BSi2As in I-42d by LDA → V/N 15.8 A^3/atom
Cd2STe in Pmn21, P = 1 GPa by DD-PBE0 → theoretical lowest direct bandgap 1.318 eV
PbGeSTe in Cm by r2SCANh → theoretical E_gap 0.92 eV
MnCr2Ta in F-43m, biaxially strained by -1.2% in the (111) plane by r²SCAN → lowest zone-centre optic mode frequency (negative when imaginary) 228.5 cm^-1